We ran DD-RSH-CAM on potassium on the boron site (K_{B}) in Al7BN8 (No. 8) (alloy with ordered site occupancies) and found that its minimum K–N interatomic distance in charge state 0 is 2.37 Å, its off-center displacement of K (charge state 0) is 0.06 Å, its minimum K–N interatomic distance in charge state -1 is 2.35 Å, its off-center displacement of K (charge state -1) is 0.10 Å, its minimum K–N interatomic distance in charge state -2 is 2.44 Å and its off-center displacement of K (charge state -2) is 0.12 Å.
We ran G0W0@ωB97X-D3(BJ)//ωB97X-D3(BJ) on gaseous AlEt3 (name: triethylaluminium) and found that its negative of the energy of occupied level 1 relative to vacuum, counted from the highest, degenerate levels grouped is 9.4 eV.
We ran DFT (r2SCAN) on an O atom (bonded to 1 In, 1 Ga and 2 Zn; 2.74 Å from the defect) at an O vacancy holding one H (charge -1; as H on metal; the missing O was bonded to 1 Ga and 3 Zn; nearest metals Zn at 1.7 Å, Ga at 2.1 Å, Zn at 2.5 Å, Zn at 2.8 Å and In at 2.8 Å) in amorphous In-Ga-Zn-O (In:Ga:Zn = 2:1:2) (remark: such values missed their lab check; a learned potential made the glass; it may ionize in a larger cell; metals trap two of the electrons, and in HSE06 such forms are almost never as stable as charge +1) and found that its ¹⁷O QCC (C_Q) is 2.48 MHz and its EFG asymmetry parameter η is 0.75.
We ran hybrid DFT (HSE06) on a tin–copper defect pair (Sn_{Si}–Cu_{i}) in Si (net magnetization 0 μB (q = +1), 1 μB (q = 0)) (remark: depends on the cell's size) and found that its E(+/0) - E_VBM is 1.07 eV and its E_CBM - E(+/0) is 0.08 eV.
When cobalt on the tin site (Co_{Sn}) in rutile SnO2 (charge 0, spin 1/2, about D2h symmetry, nucleus: O with 1 Co at 1.93 Å and 2 Sn at 2.08 to 2.09 Å, 1.93 Å from the atom with the most spin, mean of 4 alike) is calculated with PBEsol on HSE06 geometries, the ¹⁷O Fermi contact term is -1.49 MHz, the anisotropic ¹⁷O hyperfine coupling constant b (A∥ = a + 2b) is 4.58 MHz, the eQV_zz/h at the ¹⁷O nucleus is 7.52 MHz and the Voronoi spin population of the atom is 0.020 electrons.
We ran DD-RSH-CAM on interstitial tantalum (Ta_{i}) in ordered AlSb0.75As0.25 (No. 215) (alloy with ordered site occupancies) and found that its minimum Ta–Al interatomic distance in charge state +2 is 2.82 Å.
When a surface Zr atom (bonded to 6 O, and to S of the adsorbate; 1.6 Å below the adsorbate-free surface's top heavy atom) beside intact adsorbed PhSH on monoclinic ZrO2(-111) hydroxylated to 4.5 bridged OH groups/nm² (surface coverage 0.75 nm⁻²) is calculated with HSE06 ΔSCF on r2SCAN+rVV10 geometries (remark: its lab check passed, but had no case like this; its calibration, in a metal, may not carry over; at best metastable, as a reacted form is lower; less sure for a transition metal in a compound), the Zr 3d5/2 binding energy (referenced to the vacuum level of the adsorbate-free surface, calibrated to one measured line) is 185.80 eV.
We ran rev-vdW-DF2 on the reaction CH3OH* → CH3O* + H* on Ru(0001) precovered with 11.8 F per nm² (1.02 nm² cell) (remark: this method missed its lab check on clean surfaces' barriers; the barrier may be too high, as the path starts above the reactants' lowest state) and found that its activation energy (Ea) relative to the adsorbed reactant state is 2.03 eV, its reverse activation barrier from the separately adsorbed products is 1.17 eV, its transition-state level on the energy profile, with the gas-phase reactant as zero is 0.59 eV and its transition-state destabilization relative to the clean surface, both energies referenced to the gas (positive = less stable) is 0.61 eV.
When polar o-Hf0.75Zr0.25O2 with 6.25% of the cations replaced by Mg and 3.12% of the O sites left vacant as compensation (no applied stress, random alloy modelled by one Hf23Zr7Mg2O62 SQS, single-domain, axis convention: 1 the longest axis, 3 parallel to P on the fluorite-referenced branch) is calculated with hybrid DFT (HSE06) (remark: not checked against measurements), the piezo coefficient d33 is -0.8 pm/V, the piezo coefficient d31 is -2.2 pm/V, the piezo coefficient d32 is -1.7 pm/V, the piezo coefficient d15 is -1.0 pm/V, the piezo coefficient d24 is 6.8 pm/V and the d33,f with in-plane substrate clamping, along c is -1.86 pm/V.
When the third transition state in the aqueous cleavage of the Si-O bond of Si(OSiH3)F2-OSiH3 (a cluster model of SiO2) by H3PO4 (2 further explicit waters, etchant at 1 mol/L, associative path; at this point: Si-O breaks) is calculated with ωB97M-V/SMD//B3LYP-D4, the Wiberg bond index of the Si–O bond to the leaving group is 0.18, the central Si atomic charge (IAO) is 2.04 e and the IAO-derived partial atomic charge on the O being displaced is -0.87 e.
When SiC (No. 186) (B4 structure, fully relaxed (pure) shear in the (0001)[2-1-10] system) is calculated with DFT (r2SCAN), the true shear stress τ at γ = 1.4% is 2.32 GPa, the true shear stress τ at γ = 3.5% is 5.78 GPa, the true shear stress τ at γ = 7% is 11.4 GPa, the true shear stress τ at γ = 10.5% is 16.7 GPa, the true shear stress τ at γ = 14% is 21.6 GPa and the true shear stress τ at γ = 17.5% is 25.9 GPa.
When a loss peak (mostly the antisymmetric C-H stretch of CH3 bonded to Si) in the infrared difference spectrum (after less before, reacting groups only, field normal to the surface, 20 cm-1 line width) of the step O-SiMe3* + InMe3 → O-InMe2* + SiMe4 (earlier: SiMe3(NMe2) binds at O-H and loses NMe2 as HNMe2) on (101) surface of α-cristobalite SiO2 with 4.9 Q³ silanols/nm² (in-plane cell area of 1.6 nm²) is calculated with r2SCAN+rVV10 (remark: not checked against measurements; the product may have lower forms), the infrared (IR) absorption intensity lost per simulation cell, as for one line of the same height is 16 km/mol.
We ran harmonic transition-state theory on r2SCAN+rVV10//rev-vdW-DF2 on the reaction Ni(tmeda)(CH3)Cl* + H* → Ni(tmeda)Cl* + CH4* on Al-terminated Ni2Al3(10-11) (tmeda: tetramethylethylenediamine) (remark: the same calculation in rev-vdW-DF2 missed its lab check on barriers; a bond is so stretched that an adsorbate may be little more than its pieces; the barrier may be far too high, as the path may not begin at the reactant's lowest pose; only an estimate, as no saddle converged; further bonds break past the saddle) and found that its log₁₀(k1/s⁻¹), forward step, per site with θ = 1 for each adsorbed reactant, T = 200 °C is -14.8, its log₁₀(k1/s⁻¹), forward step, per site with θ = 1 for each adsorbed reactant, T = 300 °C is -9.7 and its log₁₀(k1/s⁻¹), forward step, per site with θ = 1 for each adsorbed reactant, T = 400 °C is -6.2.
When a Ga atom (bonded to 4 O; 3.83 Å from the defect) at an O vacancy (charge +2; the missing O was bonded to 3 Ga; nearest metals Ga at 2.0 Å, Ga at 2.1 Å, Ga at 2.2 Å, In at 3.2 Å and Ga at 3.7 Å) in amorphous indium gallium oxide with an atomic In:Ga ratio of 1:2 is calculated with DFT (r2SCAN) (remark: not checked against measurements; a learned potential made the glass; includes a lasting rearrangement of the glass; without the cell's charged background, about 0.2 eV higher per unit of positive charge; with the core hole its sign may differ), the Ga 1s binding energy shift without final-state effects, relative to the Ga average in the defect-free film is 0.62 eV and the ΔEB(Ga 1s, initial state) with respect to the same site in the defect-free cell is 0.76 eV.
We ran DFT (r2SCAN) on a calcium–vacancy defect pair (Ca_{Al}–V_{O}) in sapphire (Al2O3) (charge state -1) (remark: such values missed their lab check) and found that its initial-state O 1s ΔBE referenced to the defect-free host (1 atom, distance to defect center 3.1 Å, algebraic minimum over 2 nonequivalent sites at that distance) is -1.05 eV, its initial-state ΔEB(O 1s) w.r.t. perfect crystal (one atom at r = 3.1 Å from defect center, higher-valued of 2 site types at this r) is -0.24 eV, its initial-state O 1s ΔBE referenced to the defect-free host (1 atom, distance to defect center 3.3 Å, algebraic minimum over 2 nonequivalent sites at that distance) is -0.39 eV, its initial-state ΔEB(O 1s) w.r.t. perfect crystal (one atom at r = 3.3 Å from defect center, higher-valued of 2 site types at this r) is -0.31 eV and its O 1s initial-state CLS (binding-energy scale, perfect-crystal reference) of one atom at a distance of 4.9 Å from the defect centre is -0.63 eV.
We ran LAK on r2SCAN geometries on a Zn atom (bonded to 4 O; 3.83 Å from the defect) at an O vacancy holding two H (charge 0; as two H on metals; the missing O was bonded to 1 In and 3 Zn; nearest metals Zn at 1.8 Å, In at 1.8 Å, Zn at 2.2 Å, Zn at 2.7 Å and In at 3.2 Å) in amorphous indium zinc oxide with an atomic In:Zn ratio of 1:2 (remark: such values missed their lab check; a learned potential made the glass) and found that its ⁶⁷Zn quadrupolar coupling constant C_Q is -15.2 MHz.
We ran HISS on a Ge dangling bond (backed by two Si and one Ge) with added OH near the interface of SiO2 on relaxed Si0.25Ge0.75(001) (located in Si0.25Ge0.75, interface 1 at a distance of 1.4 Å) (remark: one site in one model; the site was built around H, so may be tight; a lower structure may be missing; its depth differs with its charge; not checked against measurements) and found that its ΔE_pass vs. O2 and H2 molecules, Fermi level at the Si0.25Ge0.75 midgap (exothermic < 0) is -3.34 eV and its passivation ΔE (exothermic negative) for reaction with H2O giving off 1/2 H2, Fermi level at gap center of Si0.25Ge0.75 is -0.58 eV.
When a free-standing 8-cation-layer (0001) slab of hexagonal P-3m1 La2O3 (3.9 x 3.9 x 6.1 Å reference cell for hkl, uncovered surfaces) is calculated with r2SCAN+rVV10 (remark: not checked against measurements), the surface stress component parallel to the 3.93 Å lattice vector (positive = tensile) is 3.02 N/m, the surface stress component perpendicular to the 3.93 Å axis (positive in tension) is 3.03 N/m and the magnitude of the surface shear stress along the 3.93 Å cell edge is 0.01 N/m.
We ran TASK on Ge on Si's site near the interface of SiO2 on Si0.75Ge0.25(001) strained to Si (z = 3.0 Å into a-SiO2 (z = 0 at interface 1), bonding neighbors: 4 O) (remark: one site in one model; shallow levels aren't counted) and found that its stable charge state for EF from EV to EC in Si0.75Ge0.25 is 0.00 e.
When an O atom (of a hydroxyl; neighbours In at 2.14 Å (which has 5 O), In at 2.28 Å (5 O), In at 2.34 Å (6 O); H at 1.027 Å; 1.03 Å from the defect) at interstitial H (charge +1; as a hydroxyl; nearest metals In at 2.6 Å, In at 2.7 Å, In at 2.7 Å, In at 2.9 Å and In at 2.9 Å) in amorphous In2O3 is calculated with LAK on r2SCAN geometries (remark: such values missed their lab check; a learned potential made the glass), the ¹⁷O QCC (C_Q) is -3.64 MHz and the EFG asymmetry parameter η is 0.50.
When BP (F-43m) with C on 3.12% of the P sites (1.3×10²¹ cm⁻³) (periodic array of neutral dopants, at the undoped r2SCAN lattice, no spin-orbit coupling) is calculated with DFT (r2SCAN) (remark: not checked against measurements), the Fermi level position below the valence band maximum is 0.351 eV and the Fermi level position below the conduction band minimum is 1.755 eV.
We ran PBEsol ΔSCF on r2SCAN+rVV10 geometries on a C atom (in C8H10O2Ru; bonded to 3 H and C; one of 2 alike) of the adsorbed product of the step Ru(dmbd)(CO)3 → Ru(dmbd)(CO)2* + CO* (dmbd = 2,3-dimethylbutadiene) on bare Ta(110) (coverage 0.81 per nm²) (remark: not checked against measurements; the product may have lower forms; a charge-transfer final state, so the main line may lie higher) and found that its core-level C 1s binding-energy shift (relative to C bonded to 3 H and C in gaseous Ru(dmbd)(CO)3, after adding the adsorbate-free surface's work function) is -1.43 eV.
When an ordered monolayer of the carboxylic acid C5H10O2 (R-COOH → RCOO* + ½ H2, R = butyl) on bare θ-TaN(0001), ending in Ta is calculated with rev-vdW-DF2 (remark: not checked against measurements; the uncoated surface has a lower, rebuilt form; a small difference, which magnifies errors; at one density or more, a carboxylate has bent over, and binds through its carbon too), the ΔE_rxn per additional molecule for a coverage change from 3.84 to 4.48 nm⁻² (exothermic if negative) is -2.2 eV and the ΔE_rxn per additional molecule for a coverage change from 4.48 to 5.38 nm⁻² (exothermic if negative) is -1.4 eV.
When osmium on the zinc site (Os_{Zn}) in ZnO (charge +1, spin 3/2, about Cs symmetry, nucleus: Os with 5 O at 1.96 to 2.25 Å, part of the defect and with the most spin) is calculated with r2SCAN on HSE06 geometries (remark: transition-metal guests' couplings missed their lab check; the ground state is unsure; the orbital term is left out, and may be large; the isotropic part lacks core polarization; in a test radical the isotropic part was over 25% off the all-electron value), the dipolar hyperfine coupling constant T of ¹⁸⁹Os (A∥ = A_iso + 2T) is 28.0 MHz.
We ran DFT-PBEsol on one additional O atom incorporated in an amorphous VN matrix (begun with parallel moments, mean over cells, without zero-point energy) (remark: not checked against measurements; a most stable site has a host atom moved to another place, and a lower one may have been missed; the magnetic state may change with the impurity at a site; the glass itself settled at a site, which makes this unsure; leaves out a cell with no converged saddle; for H in metallic glasses such barriers are mostly above the measured ones; a learned potential made the glass) and found that its activation barrier for diffusion is 2.77 eV.
We ran harmonic transition-state theory on r2SCAN+rVV10//rev-vdW-DF2 on the reaction SiH* → H* + Si* on Si-terminated Mo3Si(110) precovered with 4.4 Cl per nm² (1.35 nm² cell) (remark: the same calculation in rev-vdW-DF2 missed its lab check on clean surfaces' barriers) and found that its log10(k1/s⁻¹), forward step, T = 200 °C is 8.1, its log10(k1/s⁻¹), forward step, T = 300 °C is 9.1, its log10(k1/s⁻¹), forward step, T = 400 °C is 9.7 and its base-10 logarithm of the per-site reverse rate constant in s⁻¹ at 300 °C and unit coverages is 11.3.
When an iron–vacancy defect pair (Fe_{Ga}–V_{Ga}) in GaN (net magnetization 3 μB (q = +1), 2 μB (q = 0)) is calculated with DFT (r2SCAN) (remark: the spin is unsure; may be a broken-symmetry spin state; such values missed their lab check), the ΔE_rel at q = +1, initial geometry q = 0 is 0.30 eV, the HR factor, q = +1, starting at the q = 0 geometry is 6.8, the effective phonon frequency ħΩ for charge state +1 in the +1/0 configuration coordinate diagram is 30 meV, the ΔE_rel at q = 0, initial geometry q = +1 is 0.30 eV, the HR factor, q = 0, starting at the q = +1 geometry is 6.9 and the effective phonon frequency ħΩ for charge state 0 in the +1/0 configuration coordinate diagram is 30 meV.
When a magnesium–nitrogen defect pair (Mg_{Hf}–N_{O}) in monoclinic HfO2 (No. 14) (charge 0, spin 1/2, on the O site with 3 Hf at a mean 2.08 Å, about C1 symmetry, nucleus: Hf with 7 O at 2.05 to 2.25 Å, 3.02 Å from the atom with the most spin) is calculated with r2SCAN on HSE06 geometries, the Voronoi spin population of the atom is 0.007 electrons.
When interstitial H near the Si(001)/Al2O3 interface (0.1 Å into the Si from interface 1, the upper (001) face of Si against Al2O3, bonded to 1 O at charge +1, bonded to 1 Si at charge -1) is calculated with hybrid DFT (HSE06) (remark: one site in one model; this method missed its lab check), the (+1/0) charge transition level above the Si VBM is 0.61 eV, the CTL (+1/0) depth below the Si CBM is 0.51 eV, the ε(+1/0) − E_VBM, a-Al2O3 is 2.80 eV, the trap depth below the conduction band of amorphous Al2O3, +1/0 transition is 2.64 eV, the (0/-1) charge transition level above the Si VBM is 0.64 eV and the CTL (0/-1) depth below the Si CBM is 0.49 eV.
When a single Nb atom adsorbed at a close-packed step of Ag(100) is calculated with transition-state theory on RPBE with r2SCAN+rVV10's prefactor (remark: the same calculation in r2SCAN+rVV10 missed its lab check on barriers; the adatom is metastable, as it's lower once it enters or rearranges the surface), the downhill hop rate across the step edge, per path, 25 °C is 0.00076 s⁻¹, the downhill hop rate across the step edge, per path, 100 °C is 1.1 s⁻¹, the downhill hop rate across the step edge, per path, 250 °C is 4100 s⁻¹ and the downhill hop rate across the step edge, per path, 400 °C is 400000 s⁻¹.
When the pre-reaction complex of the gas-phase ligand exchange TiH3Br + AlH3 → TiH4 + AlH2Br (in the singlet electronic state) is calculated with ωB97X-D3(BJ), the interatomic distance R(Ti-Br) for the bond cleaved during the reaction is 2.34 Å, the Mayer bond order of the reaction's scissile Ti–Br bond is 1.10, the interatomic distance R(Al-H) for the bond cleaved during the reaction is 1.68 Å, the Mayer bond order of the reaction's scissile Al–H bond is 0.59, the Ti–H distance (bond formed in the reaction) is 1.90 Å and the titanium-hydrogen bond order from Mayer analysis for the bond that the reaction forms is 0.38.
We ran DFT-PBEsol on Be (P63/mmc) (in shear on (0001) along [1-100], other stresses relaxed) (remark: the same calculation in r2SCAN missed its lab check) and found that its ideal shear strength (first maximum of the true stress) is 16.9 GPa.